Q: What does RPA@r²SCAN give for PdPtAg2 [F222, orthorhombic]?
A: The formation energy referenced to the I41/amd phases of PdAg and PtAg is 2.340 meV/atom.